CuPt-ordered In0.5Ga0.5As (R3m), +1.5% equibiaxial strain in (0001) | PET-OMat-S (machine-learned potential) | wavenumber of the lowest-lying optical phonon at the Brillouin zone centre (negative if imaginary): 43.60 cm-1
CsPbClBr2 (P4/mmm) | LDA | wavenumber of the lowest-lying optical phonon at the Brillouin zone centre (negative if imaginary): -40.71 cm-1